Simulation summary

According to GGA-PBE, the point defect Nb_Hf in t-hafnium(IV) oxide (1-in-8 doping, with -2% equibiaxial strain parallel to (001)) has a total spin magnetic moment of the cell of 0.999 μB and a largest atomic spin magnetic moment of 0.751 μB.
At the GGA-PBEsol level, Sr₃Mg₅AlSb₆ [P31m] (middle dopant–dopant configuration) (remark: doubtful) shows a total spin magnetic moment of the cell of 0.423 μB, a largest atomic spin magnetic moment of 0.015 μB and a pair association energy (negative favors association) of -0.094 eV.
According to PBE+rVV10L, Pb substituting for Al in wurtzite AlN [P63mc] (under +1% of biaxial strain in the (0001) plane, 2.78% Pb) has a total spin magnetic moment of the cell of 0.990 μB and a largest atomic spin magnetic moment of 0.158 μB.
According to GGA-PBEsol, the point defect V_Sn⁰ in Rb₂Sn₂O₃ [R-3m] (supercell size: 28 atoms) (remark: doubtful: the moment doesn't fit the electron count, so bands are partly filled on this k-mesh) has a total spin magnetic moment of the cell of 0.999 μB and a largest atomic spin magnetic moment of 0.062 μB.
According to PBE+D3(BJ), the point defect Pb_In in InGaSe₂ [P-6m2] (1 of 8 replaced) (remark: doubtful: the moment doesn't fit the electron count, so bands are partly filled on this k-mesh) has a total spin magnetic moment of the cell of 0.759 μB and a largest atomic spin magnetic moment of 0.073 μB.
According to RPBE, the point defect Pb_Na in NaLuO₂ [I4₁/amd] (1 of 8 replaced) has a total spin magnetic moment of the cell of 1 μB and a largest atomic spin magnetic moment of 0.101 μB.
According to optB88-vdW, the point defect V_N⁰ (site 2 of 8) in SnGe₃Si₂N₈ [Pm] (supercell size: 28 atoms) (remark: doubtful) has a total spin magnetic moment of the cell of 0.369 μB and a largest atomic spin magnetic moment of 0.067 μB.
At the LDA level, In substituting for Sn (site 1 of 4) in Sn4Ge9Si3 [P3m1] (25% In) (remark: doubtful) shows a total spin magnetic moment of the cell of 0.090 μB and a largest atomic spin magnetic moment of 0.057 μB.
At the GGA-PBEsol level, the point defect V_Al⁰ in lithium aluminum tetrabromide (LiAlBr₄) [Cmmm] (supercell size: 48 atoms) (remark: doubtful: the moment doesn't fit the electron count, so bands are partly filled on this k-mesh) shows a total spin magnetic moment of the cell of 2.641 μB and a largest atomic spin magnetic moment of 0.294 μB.
According to r²SCAN, the point defect Te_As in Sr₄As₂O [I4/mmm] (1 of 10 replaced) (remark: doubtful) has a total spin magnetic moment of the cell of 0.146 μB and a largest atomic spin magnetic moment of 0.003 μB.
At the r²SCAN level, the point defect V_Ga⁰ (next to 4 P) in Ga₄P₃As [Amm2] (supercell size: 32 atoms) (remark: doubtful: the moment doesn't fit the electron count, so bands are partly filled on this k-mesh) shows a total spin magnetic moment of the cell of 1.534 μB and a largest atomic spin magnetic moment of 0.214 μB.
At the GGA-PBE level, the point defect Bi_Se in a sheet of Al₂TeSe (1 of 12 replaced) shows a total spin magnetic moment of the cell of 1 μB and a largest atomic spin magnetic moment of 0.146 μB.